Computed values

- bare amorphous InGaZnO4, Ga atom (bonded to 2 C, and to O of the surface) of intact adsorbed GaEt3, coverage 0.86 per nm²: r²SCAN on r²SCAN+rVV10 geometries (remark: one small patch, and a learned potential made the glass; partly dissociated, with a bond stretched by over 18%; at best metastable, as a reacted form is lower) initial-state Bader charge of Ga (no core hole) 1.33 e, Q_Bader of Ga (final state, incl. core-hole charge) 1.57 e, adsorbate's uptake of Bader electrons in response to core ionisation (overstates the charge transfer) 0.23
- wurtzite GaN [P63mc], P on N's site next to a vacancy of N, charge -1: r²SCAN net Bader charge of one gallium atom located 1.4 Å from the centre of the defect 0.91 e, ⟨q_Bader⟩ over 2 Ga atoms at 2.3 Å from the defect centre 1.08 e, net Bader charge of one gallium atom located 2.4 Å from the centre of the defect 1.43 e, ⟨q_Bader⟩ over 4 N atoms at 2.9 Å from the defect centre -1.61 e, net Bader charge of one gallium atom located 3.1 Å from the centre of the defect 1.10 e, ⟨q_Bader⟩ over 2 Ga atoms at 3.3 Å from the defect centre 1.42 e
- β-gallium oxide, gallium-site zirconium (ZrGa), charge +1, on the Ga site with 6 O at 1.94 to 2.07 Å: r²SCAN ⟨q_Bader⟩ over 2 Ga atoms at 3.3 Å from the defect centre 1.92 e, ⟨q_Bader⟩ over 2 Ga atoms at 3.4 Å from the defect centre 1.91 e